Simulation summary

Q: What does rev-vdW-DF2 give for VHf<sub>2</sub>S<sub>4</sub>Te<sub>2</sub> (No. 156)?
A: The magnetic moment per atom is 0.13 μ_B/atom.

Q: What does HSEsol give for Ga<sub>8</sub>N<sub>4</sub>P<sub>2</sub>SbAs (No. 8)?
A: The density of states N(E) averaged over approximately E<sub>F</sub> ± 0.4 eV is 0.078 states/eV per atom.

Task: estimate the PET-OMat-S (machine-learned potential) result for MoWFe2As4 (molybdenum tungsten iron arsenide) (Pm, no. 6).
Answer: softest optical mode frequency at q = 0 (negative if unstable) 83.36 cm⁻¹

Task: estimate the GGA-PBEsol result for ZnRuY<sub>2</sub>C (No. 123) (under biaxial strain of -1% in the (100) plane).
Answer: atomic volume 18.1 Å^3/atom

Q: What does r2SCAN meta-GGA give for Ti<sub>2</sub>ZrBa<sub>3</sub>O<sub>9</sub> (No. 25) (P = 1.5 GPa)?
A: The a-axis lattice constant is 4.067 Å, the unit cell dimension b is 12.07 Å, the cell length c is 4.137 Å, the ρ is 6.074 g/cm^3, the avg. NN distance r<sub>NN</sub> is 2.122 Å and the d<sub>min</sub>(Zr–first shell) is 2.033 Å.

Q: What does GGA-PBEsol give for Cr3Si-type PtV<sub>3</sub> (ε_[111] = -3%, uniaxial)?
A: The density of states N(E) averaged over approximately E<sub>F</sub> ± 0.2 eV is 1.400 states/eV per atom, the strain energy is 9.152 meV atom⁻¹ and the tension-positive uniaxial stress is -7.254 GPa.

Task: estimate the r2SCAN+SOC result for FeScC<sub>2</sub> (No. 38).
Answer: magnetic moment per atom 0.35 μ_B/atom

Q: What does r2SCAN meta-GGA give for Ba2SrAl2SnO9 (P-3m1)?
A: The formation energy per atom is -2.70 eV/atom.

Task: estimate the r2SCAN meta-GGA result for HgMnI<sub>2</sub> (No. 12).
Answer: calculated E<sub>g</sub> 2.14 eV

Task: estimate the r2SCAN meta-GGA result for Cs<sub>6</sub>TeSO<sub>8</sub>F<sub>2</sub> (No. 216) (under biaxial strain of +3% in the (111) plane).
Answer: atomic volume 25.7 Å^3/atom

Task: estimate the HSE06 hybrid DFT result for caesium uranyl chloride (Cs<sub>2</sub>UO<sub>2</sub>Cl<sub>4</sub>) (No. 12).
Answer: calculated lowest direct band-gap energy E<sub>dir</sub> 4.232 eV

Task: estimate the HISS result for HgPtBa<sub>2</sub>N (No. 123).
Answer: softest optical mode frequency at q = 0 (negative if unstable) 37.15 cm⁻¹

Q: What does GGA-PBEsol give for Al<sub>3</sub>InBP<sub>5</sub> (No. 160) (same cell size and shape as InAl<sub>3</sub>BAs<sub>5</sub>)?
A: The 50th-percentile optical transition energy is 4.082 eV.

Task: estimate the GGA-PBEsol result for NbCaB<sub>4</sub> (No. 191).
Answer: formation energy per atom -0.59 eV/atom

Task: estimate the DFT-LDA result for orthorhombic beryllium silicon nitride (ε_[010] = -2.4%, uniaxial).
Answer: calculated lowest direct band-gap energy E<sub>dir</sub> 5.069 eV

Q: What does r2SCAN meta-GGA give for Cu2ZnSnS4 (I-4) (at 16 GPa)?
A: The directionally averaged hole effective mass (harmonic mean) is 0.361 mₑ.

Q: What does MACE-MPA-0+D3(BJ) (machine-learned potential) give for AlLaS<sub>3</sub> (No. 167)?
A: The softest optical mode frequency at q = 0 (negative if unstable) is 32.68 cm⁻¹.

Task: estimate the r2SCAN meta-GGA result for titanium monoboride (TiB) (No. 62) (ε_[100] = +3%, uniaxial).
Answer: density of states N(E) averaged over approximately E<sub>F</sub> ± 0.2 eV 0.460 states/eV per atom, strain energy 11.44 meV atom⁻¹ and tension-positive uniaxial stress 11.46 GPa

Q: What does HSE12s give for P<sub>3</sub>Cl<sub>14</sub>Br (No. 87)?
A: The calculated lowest direct band-gap energy E<sub>dir</sub> is 2.927 eV.

Q: What does HSE06 hybrid DFT give for ZrIn<sub>2</sub>Cl<sub>6</sub> (No. 162) (P = 4.5 GPa)?
A: The calculated lowest direct band-gap energy E<sub>dir</sub> is 2.040 eV.

Task: estimate the GGA-PBEsol result for SnCu<sub>2</sub>SeS<sub>2</sub> (No. 9).
Answer: calculated E<sub>g</sub> 0.00 eV

Task: estimate the optB86b-vdW result for silicon(IV) oxide (SiO<sub>2</sub>) (No. 14).
Answer: directionally averaged hole effective mass (harmonic mean) 3.374 mₑ

Q: What does HSE06 hybrid DFT give for InAlSe2 (I-42d) (at 0.5 GPa)?
A: The calculated E<sub>g</sub> is 1.91 eV.

Task: estimate the DFT-LDA result for Fe<sub>4</sub>ZrSrGe<sub>4</sub> (No. 12) (FM ordering).
Answer: density of states N(E) averaged over approximately E<sub>F</sub> ± 0.2 eV 0.723 states/eV per atom, DOS spin polarization near E<sub>F</sub> -4.66 % and maximum local spin moment 1.757 Bohr magnetons